First-principles data

At the B2GP-PLYP-D3(BJ)//ωB97X-D3(BJ) level, the gas-phase dissociative electron attachment e⁻ + TiCl3(NEt2) → TiCl3 + NEt2⁻ (remark: not checked against measurements) shows a minimum energy thermochemically required for the reaction at 0 K of 2.77 eV.
According to B2GP-PLYP-D3(BJ)//ωB97X-D3(BJ), the gas-phase ion-pair formation e⁻ + HfF → Hf⁺ + F⁻ + e⁻ (remark: not checked against measurements; includes a large, rough spin-orbit shift; an atom's spin-orbit lowering may be too small) has a minimum energy thermochemically required for the reaction at 0 K of 10.01 eV.
At the CCSD(T)//ωB97X-D3(BJ) level, the gas-phase ion-pair formation e⁻ + Hdmpd → CH3C(CH)CH3⁺ (rearranged) + CH3CCH2⁻ + e⁻ (parent molecule: 2,4-dimethyl-1,3-pentadiene) (remark: not checked against measurements) shows a minimum energy thermochemically required for the reaction at 0 K of 11.25 eV.
According to ωB97M-V//ωB97X-D3(BJ), the gas-phase dissociative ionization e⁻ + ZrCp(NMe2) → ZrCp + NMe2⁺ + 2 e⁻ (remark: not checked against measurements; a ground state's spin is unsure; the ion is taken intact, though it has a lower isomer) has a minimum energy thermochemically required for the reaction at 0 K of 12.63 eV.
At the r2SCAN-D4//ωB97X-D3(BJ) level, the gas-phase ion-pair formation e⁻ + Zn(OH)(Me-amd) → Zn(Me-amd)⁺ + OH⁻ + e⁻ (Me-amd: N,N'-dimethylacetamidinato) (remark: not checked against measurements) shows a minimum energy thermochemically required for the reaction at 0 K of 9.16 eV.
At the B2GP-PLYP-D3(BJ)//ωB97X-D3(BJ) level, the gas-phase dissociative electron attachment e⁻ + SnH2(C2H4) → SnH2⁻ + C2H4 (remark: not checked against measurements) shows a minimum energy thermochemically required for the reaction at 0 K of -0.54 eV.
According to r2SCAN-D4//ωB97X-D3(BJ), dissociative electron attachment to gas-phase WCl₂(NH₂) forming NH₂⁻ and WCl₂ (remark: not checked against measurements; a ground state's spin is unsure) has a minimum energy thermochemically required for the reaction at 0 K of 3.67 eV.
According to r2SCAN-D4//ωB97X-D3(BJ), the gas-phase dissociative ionization e⁻ + SnCl4(PMe3) → SnCl4 + PMe3⁺ + 2 e⁻ (remark: not checked against measurements) has a minimum energy thermochemically required for the reaction at 0 K of 8.49 eV.